Computed values

r2SCAN with a full core hole predicts that an O atom (of a hydroxyl; neighbours Zn at 2.09 Å (which has 4 O), Zn at 2.11 Å (4 O), In at 2.26 Å (6 O); H at 0.975 Å; 0.98 Å from the defect) at interstitial H (charge +1; as a hydroxyl; nearest metals Zn at 2.4 Å, In at 2.5 Å, Zn at 2.6 Å, Ga at 3.3 Å and Ga at 3.7 Å) in amorphous InGaZnO4 of low density (4.75 g/cm³) (1 eV broadening, energy scale calibrated to ZnO's measured peak) (remark: such values missed their lab check; a learned potential made the glass) has an E_onset (O K-edge, σ = 0.25 Mb) of 533.52 eV, an intensity-weighted mean energy of the O K-edge absorption (528–548 eV) of 539.04 eV, an energy of the 1st of 3 peaks in the oxygen K-edge X-ray absorption spectrum of 535.7 eV, a photon energy of O K-edge absorption peak 2 of 3 of 536.9 eV and a position of the 3rd of 3 oxygen K-edge X-ray absorption peaks of 541.3 eV.